First-principles data

monoclinic lanthanum tantalate (C2/c) by r2SCAN → shear modulus 60 GPa, Young's modulus 157 GPa
AuSe2Cl (Cmcm), temperature: 300 by a constant relaxation time in r²SCAN with spin-orbit coupling → Seebeck coefficient without doping at 300 K 2 μV/K
tetragonal Bi3In4Rb (P4/mmm), element: Rb by PET-MAD, harmonic (on a structure that the potential relaxed and DFT didn't) → lowest optical phonon at Γ (negative if imaginary) by a learned potential 29 cm⁻¹, highest phonon at Γ without the LO shift by a learned potential 116 cm⁻¹, lowest phonon among the waves that double the cell (negative if imaginary) by a learned potential -7 cm⁻¹, most imaginary phonon (negative, or 0 if there is none) by a learned potential -12 cm⁻¹, top of the phonon spectrum by a learned potential 125 cm⁻¹
WRhPt (Pnma) by r2SCAN → computed band gap 0.0 eV
monoclinic niobium tetrabromide (C2/m) by HSE06 → computed band gap 1.8 eV
monoclinic zirconium germanate (P2/c) by r2SCAN → energy given off in reacting with ice 0.00 eV per molecule
half-Heusler LiMgBi (F-43m) by r2SCAN → energy of formation -0.5 eV per atom
tetragonal Pb2RaF6 (I4/mmm) by HSE06 → computed band gap 5.3 eV